With SevenNet-0 (machine-learned potential), we obtain for an Ag_Zn center in Au-Cu-Zn compound AuCu4Zn4 (space group I4/mmm) (site fraction 1/12) a substitution energy of 0.3 eV.
Calculations on TiSnTaS6 (space group Cm) with rVV10 yield a volume of 21 Å³/atom.
Experiment gives undoped Sc2S3 (Fddd) a band gap of 2.8 eV. Calculations on an Y_Sc center (site 1 of 2) in scandium sulfide Sc2S3 (space group Fddd) (site fraction 1/16) with DD-r2SCANH yield a calculated widest gap near the Fermi level of 2.239 eV and a calculated gap between filled and empty levels of 2.239 eV.
With r²SCAN, we obtain for a (001)-oriented surface of potassium iridium bromide K2IrBr6 (space group C2/m) (d_slab = 17.8 Å) a calculated band gap of 0.0 eV.
Calculations on Zr2Nb2C3 (space group R-3m) with r²SCAN yield a density of states within about 0.4 eV of the Fermi level of 0.495 states/eV per atom.
Calculations on Br1 Cl1 Cs2 F12 (space group R-3) with B1WC (remark: doubtful: it includes the strain energy of another functional's geometry) yield an energy of mixing from CsClF6 and CsBrF6 in the R-3 structure of 0.157 meV/atom.
With GGA-PBEsol, we obtain for a Sb_Ge center (site 2 of 4) in Ge3 Si2 Sn1 (space group P-4m2) (site fraction 1/12) a calculated gap between filled and empty levels of 0.000 eV.
Calculations on a neutral v_Fe center in calcium iron silicide CaFe2Si2 (space group I4/mmm) (25 atoms per supercell, pure elements as reference) with GGA-PBEsol yield a defect formation energy of 1.7 eV.